Calculated properties

optB88-vdW//rev-vdW-DF2 predicts that the surface reaction AlH2(Me-amd)(ads) → AlH2(ads) + Me-amd(ads) on Al/Co-terminated CoAl(110) (Me-amd: N,N'-dimethylacetamidinate) (remark: this method puts whole depositions too far uphill) has a reaction energy (each species adsorbed separately) of 0.79 eV.
PBEsol + Landauer transport gives H impurity at the hcp Ru (10-13)[1-210] symmetric tilt GB (at interstitial sites, 1.5 atoms nm⁻² of solute) (remark: the same calculation in r2SCAN missed its lab check on pure metals' clean boundaries; may not be converged) a specific resistance added to the clean boundary's of 0.004 fΩ m², a specific resistance of 0.325 fΩ m², a mean electron reflection probability of 36.3 % and a Landauer conductance per area of 1.116 ×10¹⁵ S/m².
RPBE ΔSCF on r²SCAN+rVV10 geometries gives a surface Mo atom (bonded to 10 Mo, and to N of the adsorbate; 0.2 Å above the adsorbate-free surface's top heavy atom; one of 3 alike) beside intact adsorbed HfCp(NMe2)3 on bare Mo(110) surface (areal coverage of 0.89 per square nanometer) (remark: its lab check passed, but had no case like this) a core-level Mo 3d5/2 binding energy (from the Fermi level, calibrated to one measured line) of 227.84 eV and a core-level Mo 3d5/2 binding-energy shift (relative to the substrate's own line) of -0.06 eV.
r²SCAN+rVV10 predicts that the reaction Si* + F* + CH4(g) → Si(CH3)* + HF(g) at a top Si atom (originally bonded to 3 N and 1 F) on β-Si3N4(0001) with 6.0 F and 6.0 NH per nm² (1.50 nm² cell) (remark: not checked against measurements) has a reaction energy of the ligand's uptake of 1.79 eV.